With ωB97X-D3(BJ), we obtain for the TS for the homogeneous vapor-phase exchange of ligands that converts In(CH$_3$)$_3$ and Si$_2$H$_6$ into InH(CH$_3$)$_2$ and CH$_3$SiH$_2$SiH$_3$ (on the singlet surface) an interatomic distance R(In-C) of the cleaving bond of 2.38 Å, a Mayer bond order (MBO) of the In–C bond being broken of 0.44, an interatomic distance R(Si-H) of the cleaving bond of 1.67 Å, a Mayer bond order (MBO) of the Si–H bond being broken of 0.53, a length of the developing indium–hydrogen bond of 1.86 Å and a MBO(In···H) for the bond being formed of 0.38.

With harmonic transition-state theory on optB88-vdW//rev-vdW-DF2, we obtain for the reaction SiClCH2CHCH2* → SiCH2CHCH2* + Cl* on Si-terminated CoSi2(111) (remark: the same calculation in rev-vdW-DF2 missed its lab check on barriers; the saddle has no imaginary mode on a rigid slab) a log10 of the forward rate coefficient in s⁻¹ at 200 °C of 4.2, a log10 of the forward rate coefficient in s⁻¹ at 300 °C of 5.8, a log10 of the forward rate coefficient in s⁻¹ at 400 °C of 7.0 and a log10 of the reverse rate constant in s⁻¹ at 300 °C, per site at unit coverages of 6.8.

With rev-vdW-DF2, we obtain for Al(CH$_3$)$_2$Br on Al-terminated Al$_3$Ti(110) (remark: this method missed its lab check; an adsorbate has partly split; some starts fell apart, so it may be short-lived) an energy of adsorption (negative = exothermic) of -1.17 eV and a formation energy relative to Al(s), HBr(g), CH$_4$(g) and H$_2$(g) of -1.02 eV.

With B3LYP-D4/C-PCM, we obtain for the second transition state in the aqueous cleavage of the Si-O bond of Si(CH3)(OH)2-OSiH3 (a cluster model of a low-k organosilicate) by HF with H3PO4 (3 further explicit waters, etchant at 1 mol/L, its parts already together, associative path; at this point: H transfer) a length of the Si–O bond to the leaving group of 1.872 Å and a magnitude of the unstable-mode frequency of 576 cm^-1.